Simulation summary

compound & symmetry & method & calculated band gap [eV] \\
\hline
trigonal MgZn$_2$PAs & P3m1 & PBE0@PBE & 1.5 \\